Computed values

When a neutral Hf vacancy (site 2 of 2) in Hf2ZrSiC4 in P3m1 (32-atom cell, from the pure elements) is calculated with r²SCAN+D3(BJ)+SOC, the formation energy is 9.06 eV. We ran TPSS on a neutral silicon-site vacancy in osmium monosilicide (OsSi) in Pm-3m, No. 221 (silicon-rich, 32 atoms/cell) (remark: doubtful) and found that its formation energy is 2.15 eV. When a neutral Sb vacancy (next to 1 B and 3 Ga) in GaBSb2 in R3m (28-atom cell, from the pure elements) is calculated with rev-vdW-DF2 (remark: doubtful: it includes the strain energy of another functional's geometry), the formation energy is 0.13 eV. We ran hybrid DFT (HSE06) on a neutral calcium-site vacancy (3-fold site) in Ca5Bi3 in P63/mcm, No. 193 (calcium-rich, 32 atoms/cell) (remark: doubtful: it includes the strain energy of another functional's geometry) and found that its formation energy is 1.31 eV. When neutral antisite selenium on the lead sublattice (site 5 of 5) in Pb4Se3Te in C2/m, No. 12 (pure-element reservoirs, 32-atom supercell) is calculated with DFT (PBEsol), the formation energy is 1.64 eV. When a neutral Sn vacancy (next to 6 Te) in Sn3Ge3STe5 in P1 (24-atom cell, from the pure elements) is calculated with DFT (r2SCAN), the formation energy is 0.68 eV. When neutral antisite indium on the palladium sublattice in HfPd2In in P4/mmm, No. 123 (pure-element reservoirs, 32-atom supercell) is calculated with r²SCAN+D3(BJ)-ATM+SOC (remark: doubtful: it includes the strain energy of another functional's geometry), the formation energy is 1.44 eV. When a neutral magnesium-site vacancy (site 2 of 4) in Mg3Pd in P63cm, No. 185 (palladium-rich, 24 atoms/cell) is calculated with hybrid DFT (HSE06) (remark: doubtful: it includes the strain energy of another functional's geometry), the formation energy is 0.24 eV. When a neutral selenium-site vacancy (3-fold site) in Tl2ZrSe3 in P21/m, No. 11 (pure-element reservoirs, 24-atom supercell) is calculated with hybrid DFT (HSE06), the formation energy is 3.47 eV. When a neutral molybdenum-site vacancy in Mo2RhPt in P4/mmm, No. 123 (pure-element reservoirs, 32-atom supercell) is calculated with PET-MAD-S 1.6 (machine-learned potential), the formation energy is 2.22 eV. When neutral antisite sulfur on the tellurium sublattice (site 3 of 3) in Pb6STe5 in P-1, No. 2 (pure-element reservoirs, 24-atom supercell) is calculated with PET-MAD-S 1.6 (machine-learned potential), the formation energy is -0.15 eV. When a neutral oxygen-site vacancy (next to 1 Ni and 2 Te) in NiTeO4 in Imma, No. 74 (pure-element reservoirs, 24-atom supercell) is calculated with hybrid DFT (HSE06) (remark: not the ground state; doubtful: it includes the strain energy of another functional's geometry), the formation energy is 2.57 eV. When a neutral zirconium-site vacancy in Zr2TiNi4Sb4 in I-42m, No. 121 (pure-element reservoirs, 33-atom supercell) is calculated with DFT (r2SCAN), the formation energy is 4.02 eV. When a neutral tantalum-site vacancy (next to 12 Cr, 3 Ga and 1 Ta) in Ta3Cr8Ga in P3m1, No. 156 (pure-element reservoirs, 36-atom supercell) is calculated with r²SCAN-L (remark: doubtful: it includes the strain energy of another functional's geometry), the formation energy is 4.78 eV. We ran SOGGA11 on a neutral Ni vacancy (4-fold site) in ScNi3B2 in Imma (36-atom cell, from the pure elements) (remark: doubtful: it includes the strain energy of another functional's geometry) and found that its formation energy is 1.48 eV. When a neutral oxygen self-interstitial in TeP2O6F2 in P-3, No. 147 (pure-element reservoirs, 33-atom supercell) is calculated with rev-vdW-DF2, the formation energy is 1.32 eV.